## InGa2Al3P6 in P3m1
hybrid DFT (HSE06) results
calculated min. direct gap: 2.009 eV
direction-averaged hole mass mh (harmonic mean): 0.387 m_0